Calculated properties

Within r2SCAN+rVV10, Cu3AsTe4 (I-42m) is found to have a crystallographic density Dx of 6.18 g/cm^3, a decomposition energy ΔEd (compound minus competing phases) of 13 meV/atom, an E_coh per atom of 3.22 eV atom⁻¹ and a total density of states (TDOS) at EF of 0.28 per eV per atom.
ordered Hg0.5Zn0.5Te (P-4m2) was studied in r2SCAN meta-GGA, where its crystallographic density Dx equals 6.79 g/cm^3, its decomposition energy ΔEd (compound minus competing phases) equals 13 meV/atom and its E_coh per atom equals 1.99 eV atom⁻¹.
Within r2SCAN+rVV10, LaWO5 (P1) is found to have a crystallographic density Dx of 7.54 g/cm^3, a decomposition energy ΔEd (compound minus competing phases) of 78 meV/atom and an E_coh per atom of 6.62 eV atom⁻¹.
Zr3PtB3 (C2/m) was studied in r2SCAN meta-GGA, where its crystallographic density Dx equals 8.52 g/cm^3, its decomposition energy ΔEd (compound minus competing phases) equals 68 meV/atom, its E_coh per atom equals 6.87 eV atom⁻¹ and its total density of states (TDOS) at EF equals 0.38 per eV per atom.
Within r2SCAN+rVV10, MnNi2Bi (Fm-3m) is found to have a crystallographic density Dx of 10.79 g/cm^3, a decomposition energy ΔEd (compound minus competing phases) of 243 meV/atom, an E_coh per atom of 3.89 eV atom⁻¹ and a total density of states (TDOS) at EF of 0.48 per eV per atom.
SrPtSe2 (Immm) was studied in r2SCAN meta-GGA, where its crystallographic density Dx equals 7.63 g/cm^3, its decomposition energy ΔEd (compound minus competing phases) equals 213 meV/atom and its E_coh per atom equals 4.31 eV atom⁻¹.
ordered AlGe0.5Si0.5Te3 (P31m) was studied in r2SCAN+rVV10, where its crystallographic density Dx equals 5.18 g/cm^3, its decomposition energy ΔEd (compound minus competing phases) equals 1 meV/atom and its E_coh per atom equals 3.45 eV atom⁻¹.
Within r2SCAN+rVV10, Ag3As2 (R-3m) is found to have a crystallographic density Dx of 7.01 g/cm^3, a decomposition energy ΔEd (compound minus competing phases) of 243 meV/atom, an E_coh per atom of 2.88 eV atom⁻¹ and a total density of states (TDOS) at EF of 0.43 per eV per atom.